orthorhombic Si5C7 (#25), neutral point defect Si_C (site 6 of 7), 48-atom cell, Si-rich
functional: HSE06
remark: doubtful: it includes the strain energy of another functional's geometry
defect formation energy: 1.54 eV

rhombohedral Y5Sc3Sb8 (yttrium scandium antimonide) (#166), neutral point defect v_Sb (next to 3 Sc and 3 Y), 32-atom cell, from the pure elements
functional: PBEsol
defect formation energy: 3.09 eV